{"compound": "Nb₄Ir₅Sb₅", "space_group": "#82", "method": "r²SCAN", "calculated smallest direct gap [eV]": 1.29, "calculated E_g (with SOC) [eV]": 0.85}
{"compound": "C14H17NO3", "space_group": "Cc", "method": "r2SCAN+rVV10", "calculated smallest direct gap [eV]": 3.12}